Simulation summary

## interstitial H near the Al2O3/Al0.25Ga0.75N(0001) interface, 4.6 Å into the amorphous Al2O3 from interface 2, the N face, (000-1), of Al0.25Ga0.75N against Al2O3, bonded to 1 O at charge +1, bonded to 2 Al at charge -1
r²SCAN results
remark: one site in one model; a metastable level in HSE06; the same calculation in HSE06 missed its lab check
transition level above valence band of Al0.25Ga0.75N (0/-1): 0.92 eV